compound	space group	system	method	remark	result
orthorhombic LaYMn2Ru2P4	#21	-	HSE03	-	density of electronic states g(E) within roughly 0.2 eV on either side of the Fermi level 0.361 states/eV per atom
orthorhombic HfCrPt4	#47	-	rev-vdW-DF2	not the ground state	density of electronic states g(E) within roughly 0.2 eV on either side of the Fermi level 0.710 states/eV per atom; spin polarisation near the Fermi level 18.18 %; largest atomic spin magnetic moment 1.963 μ_B
tetragonal CaPtNiSi2	#119	-	r2SCAN	-	density of electronic states g(E) within roughly 0.2 eV on either side of the Fermi level 0.541 states/eV per atom
orthorhombic Nb2Pd3	#71	-	r2SCAN	-	density of electronic states g(E) within roughly 0.2 eV on either side of the Fermi level 0.687 states/eV per atom
β-Sn	#141	-	SCAN	-	density of electronic states g(E) within roughly 0.2 eV on either side of the Fermi level 0.452 states/eV per atom; average band velocity magnitude at EF 13.33 10⁵ m/s
orthorhombic NbV3C4	#47	-	r2SCAN	-	density of electronic states g(E) within roughly 0.2 eV on either side of the Fermi level 0.504 states/eV per atom
orthorhombic Cu3Zn5	#65	-	PBEsol	-	density of electronic states g(E) within roughly 0.2 eV on either side of the Fermi level 0.240 states/eV per atom
trigonal Mn6N	#162	(0001) in-plane biaxial strain of +1.6%	r2SCAN+rVV10	-	density of electronic states g(E) within roughly 0.2 eV on either side of the Fermi level 1.022 states/eV per atom; strain-induced change in total energy 8.122 meV/atom; average in-plane stress (σxx + σyy)/2 (tensile > 0) 8.011 GPa
tetragonal AgCoPd2As2	#115	-	HSE06	-	density of electronic states g(E) within roughly 0.2 eV on either side of the Fermi level 0.433 states/eV per atom; spin polarisation near the Fermi level -14.55 %; largest atomic spin magnetic moment 2.385 μ_B
rhombohedral LaPd2Sn	#166	-	WC	-	density of electronic states g(E) within roughly 0.2 eV on either side of the Fermi level 0.697 states/eV per atom; average band velocity magnitude at EF 4.882 10⁵ m/s
infinite-layer SrCuO2	-	-	SCAN	-	density of electronic states g(E) within roughly 0.2 eV on either side of the Fermi level 0.173 states/eV per atom; average band velocity magnitude at EF 6.965 10⁵ m/s
trigonal Ti3MoSi2	#164	at the lattice parameters of Ti3MoAl2	HSE06	-	density of electronic states g(E) within roughly 0.2 eV on either side of the Fermi level 0.559 states/eV per atom
orthorhombic VMoP2	#44	-	PBEsol	-	density of electronic states g(E) within roughly 0.2 eV on either side of the Fermi level 0.526 states/eV per atom; average band velocity magnitude at EF 3.742 10⁵ m/s; Hill-averaged shear modulus GH 128.8 GPa; E_Hill 322.5 GPa; directionally averaged bare plasma frequency 4.059 eV; orientationally averaged ρλ figure of merit 12.64 10⁻¹⁶ Ω m²
CaCuPtSi2	I-4m2	-	vdW-DF3-opt1	-	density of electronic states g(E) within roughly 0.2 eV on either side of the Fermi level 0.445 states/eV per atom
tetragonal Hf2MnRh	#123	-	PBEsol	-	density of electronic states g(E) within roughly 0.2 eV on either side of the Fermi level 0.302 states/eV per atom; average band velocity magnitude at EF 3.867 10⁵ m/s; Hill-averaged shear modulus GH 79.92 GPa; E_Hill 210.5 GPa; C11 326.8 GPa; C12 121.3 GPa
orthorhombic ZnGa3Si4	#44	at the lattice parameters of ZnGa3Al4	PBEsol	-	density of electronic states g(E) within roughly 0.2 eV on either side of the Fermi level 0.391 states/eV per atom
tetragonal KSrTi2O6	#123	-	OFR2	-	density of electronic states g(E) within roughly 0.2 eV on either side of the Fermi level 0.450 states/eV per atom
tetragonal SrAg2Ge2	#139	at the lattice parameters of SrNi2Ge2	AM05	-	density of electronic states g(E) within roughly 0.2 eV on either side of the Fermi level 0.248 states/eV per atom
tetragonal YSc3Pd4	#123	-	r2SCAN+rVV10	-	density of electronic states g(E) within roughly 0.2 eV on either side of the Fermi level 0.602 states/eV per atom
hexagonal ScAgGa	#187	under uniaxial strain of +1.5% in the [1-100] direction	HISS	-	density of electronic states g(E) within roughly 0.2 eV on either side of the Fermi level 0.410 states/eV per atom; average band velocity magnitude at EF 6.367 10⁵ m/s; strain-induced change in total energy 2.229 meV/atom; σ_uniaxial (tensile > 0) 2.365 GPa
tetragonal Ba3LaC4	#139	-	HSE12s+SOC	doubtful: a missing or small moment may come from starting with too little spin, or none	density of electronic states g(E) within roughly 0.2 eV on either side of the Fermi level 0.696 states/eV per atom
tetragonal Co2HfSi2	#139	+1.5% biaxial strain parallel to (100), zero out-of-plane strain	r2SCAN+rVV10	-	density of electronic states g(E) within roughly 0.2 eV on either side of the Fermi level 0.433 states/eV per atom; strain-induced change in total energy 8.663 meV/atom; average in-plane stress (σxx + σyy)/2 (tensile > 0) 6.915 GPa
tetragonal ZrNi2Cu	#139	-	LAK	-	density of electronic states g(E) within roughly 0.2 eV on either side of the Fermi level 0.432 states/eV per atom; average band velocity magnitude at EF 4.390 10⁵ m/s
monoclinic Zr2Co2FeNi	#12	-	LDA	-	density of electronic states g(E) within roughly 0.2 eV on either side of the Fermi level 1.010 states/eV per atom; spin polarisation near the Fermi level -23.30 %; largest atomic spin magnetic moment 1.782 μ_B
Nb2S	P4/nmm	+1% uniaxial strain along [110]	rVV10	-	density of electronic states g(E) within roughly 0.2 eV on either side of the Fermi level 0.691 states/eV per atom; strain-induced change in total energy 1.212 meV/atom; σ_uniaxial (tensile > 0) 2.233 GPa
hexagonal WAl	#187	at the lattice parameters of TiAl	LDA	-	density of electronic states g(E) within roughly 0.2 eV on either side of the Fermi level 0.652 states/eV per atom; average band velocity magnitude at EF 6.057 10⁵ m/s
tetragonal Pt2Si	-	under uniaxial strain of -1% in the [001] direction	r2SCAN+SOC	-	density of electronic states g(E) within roughly 0.2 eV on either side of the Fermi level 0.273 states/eV per atom; average band velocity magnitude at EF 9.085 10⁵ m/s; strain-induced change in total energy 1.017 meV/atom; σ_uniaxial (tensile > 0) -1.709 GPa
orthorhombic MgZr3N	#47	under uniaxial strain of -2.4% in the [100] direction	PBEsol	-	density of electronic states g(E) within roughly 0.2 eV on either side of the Fermi level 0.664 states/eV per atom; strain-induced change in total energy 6.675 meV/atom; σ_uniaxial (tensile > 0) -4.463 GPa
orthorhombic Ba2Zn2Al	#71	at the lattice parameters of Sr2Zn2Al	MS2	-	density of electronic states g(E) within roughly 0.2 eV on either side of the Fermi level 0.687 states/eV per atom
tetragonal MgZr3	#139	-	HISS	-	density of electronic states g(E) within roughly 0.2 eV on either side of the Fermi level 0.637 states/eV per atom; average band velocity magnitude at EF 2.935 10⁵ m/s
BaHgAsH	P4/nmm	-	TASK	-	density of electronic states g(E) within roughly 0.2 eV on either side of the Fermi level 0.134 states/eV per atom
PtNiGa	P63/mmc	-	TASK	doubtful: the average over energy may be far from the value at the Fermi level itself, and can even change the other way	density of electronic states g(E) within roughly 0.2 eV on either side of the Fermi level 0.327 states/eV per atom